Calculated properties

compound & space group & method & remark & compression modulus [GPa] \\
\hline
Ga2PbTe4 & C2/m & PBEsol & - & 22 \\
ordered Al0.5In0.5P0.5Sb0.5 & Cm & PBEsol & - & 60 \\
ScHfSn & P4/nmm & PBEsol & - & 89 \\
RbBiIn2Cl6 & R3 & PBEsol & - & 14 \\
SrAlGaGe2 & I-4m2 & PET-MAD-S 1.6 (machine-learned potential) & doubtful: it relaxed to a cell whose proportions differ from the given one's by over 8% & 48 \\
TaNb & Fd-3m & HSE12s & - & 190 \\
SrPt3Ga4 & P4/mmm & PBEsol & - & 112 \\
LiCdSeCl & R3m & PET-OMAD-S (machine-learned potential) & - & 30 \\
ordered YAl0.5Ga0.5O2S & I4mm & MACE-MPA-0+D3(BJ) (machine-learned potential) & - & 124 \\
LiZn2AlSe4 & I-42m & MACE-MPA-0 (machine-learned potential) & - & 48 \\
ScZr2Mg & I-4m2 & PET-OMAD-S (machine-learned potential) & - & 74 \\
LiCd2GaS4 & I-42m & LDA & - & 56 \\